Calculated properties

At the PBEsol level, monoclinic MgC2 [C2/c] shows a mean distance from the Mg site to its 10 nearest neighbours of 2.551 Å.